Within PBE, LaPd$_2$AsP [No. 107] (remark: doubtful: it includes the strain energy of another functional's geometry) is found to have an energy of mixing from LaPd2As2 and LaPd2P2 in the I4/mmm structure of -2.307 meV/atom.
La$_2$Pd$_4$AsP$_3$ [No. 38] was studied in LAK (remark: doubtful: it includes the strain energy of another functional's geometry), where its energy of mixing from LaPd2As2 and LaPd2P2 in the I4/mmm structure equals 5.222 meV/atom.